Calculated properties

Nb3S3Te2Se, nanosheet; DFT-LDA (remark: doubtful: the cell and its end members may not have kept one structure); ΔE_mix vs. isostructural 2D NbSSe and 2D NbSTe -4.940 meV per atom